Simulation summary

Formula, Case, Theory, Remark, Harm. freq. [cm-1]
"AlN(10-10), with one NH2 on each top Al and one H on each top N", "band of the antisymmetric N-H stretch of weakly hydrogen-bonded NH2 bonded to Al (one mode per cell) at the reacting site after the step N-H* + Hf(NMe2)4 → N-Hf(NMe2)3* + HNMe2, 0.9 nm² cell", rev-vdW-DF2, the product may have lower forms, 3455